With HSE06 on r2SCAN geometries, we obtain for an O atom (bonded to 1 In and 2 Ga at 1.81 to 2.18 Å) in amorphous InGaZnO4 of low density (4.75 g/cm³) (defect-free, quenched sample 8) (remark: such values missed their lab check; a learned potential made the glass) a ¹⁷O quadrupole coupling C_Q (eQV_zz/h) of 6.05 MHz.